At the transition-state theory on rev-vdW-DF2//r2SCAN+rVV10 (no better than guessing on published processes) level, the initial uptake of MoOF4 after the inhibitor butanethiol (100 Pa; a full layer wherever it stays) on bare (100) face of TiN vs. amorphous SiO<sub>2</sub> with 4.1 OH per nm² (precursor pressure at the surface 10 Pa) (remark: this method missed its lab check on sticking probabilities; first steps on ideal surfaces, not a film's selectivity; one patch of a glass that a learned potential made; the slab has a lower form; this approach missed its lab check on selectivity; uptake on TiN(100) is rough) shows a log10 of the uptake rate on TiN(100) over that on SiO2 (250 °C) of -13.7 and a log10 of the uptake rate on TiN(100) over that on SiO2 (400 °C) of -10.7.